* Cl adsorbed on clean Ru(10-10), coverage 8.7 nm⁻², 0.92 nm² cell: r2SCAN+rVV10 (remark: r2SCAN+rVV10's magnetism here may be an artefact; this method missed its lab check on level shifts) work function 4.86 eV, change in work function from the unmodified surface 0.00 eV
* molybdenum monophosphide (MoP) (P-6m2), isolated 3.02 nm thick (0001) slab, 19 atomic layers, both faces Mo-terminated, with 5.5 F atoms/nm² adsorbed in an ordered layer on the top face: r2SCAN (remark: this method missed its lab check on elements' work functions) work function (mean of the top and bottom faces) 4.44 eV
* ZrSi2 (Cmcm), free-standing 1.56 nm diameter [001] nanowire, 42 atoms per repeat, as Zr14Si28: RPBE on rescaled r2SCAN geometries (remark: this method missed its lab check on elements' work functions; partly reconstructed from the ideal cut) work function 3.69 eV
* SiH-covered Ir(100), 1.19 nm² cell: rev-vdW-DF2 work function (0.8 per nm²) 5.66 eV, mean Bader charge per adsorbate (0.8 per nm²) 0.85 e, work function (2.5 per nm²) 5.39 eV, mean Bader charge per adsorbate (2.5 per nm²) 0.86 e, work function (5.0 per nm²) 5.07 eV, mean Bader charge per adsorbate (5.0 per nm²) 0.88 e
* F adatom layer on RuAl(110) terminated by both Al and Ru atoms, 1.01 nm² cell: rev-vdW-DF2 (remark: at best metastable in rev-vdW-DF2) work function (11.8 per nm²) 6.05 eV, mean Bader charge per adsorbate (11.8 per nm²) -0.82 e
* titanium monoaluminide (TiAl) (P4/mmm), isolated 1.39 nm thick (111) slab, indices of the four-atom cell, 6 atomic layers: RPBE on rescaled r2SCAN geometries (remark: this method missed its lab check on elements' work functions) work function 4.20 eV
* N(CH3)2* on Al/Cu-terminated η2-CuAl(001) (b < c < a), 1.23 nm² cell: rev-vdW-DF2 work function (0.8 per nm²) 3.70 eV, mean Bader charge per adsorbate (0.8 per nm²) -0.88 e, work function (1.6 per nm²) 3.38 eV, mean Bader charge per adsorbate (1.6 per nm²) -0.90 e, work function (5.7 per nm²) 3.90 eV, mean Bader charge per adsorbate (5.7 per nm²) -0.74 e
* Cu2Al3 (P-3m1), freestanding NW (wire axis ∥ [0001], D = 0.43 nm), 5 atoms per repeat, as Al3Cu2: r2SCAN (remark: this method missed its lab check on elements' work functions) work function 4.06 eV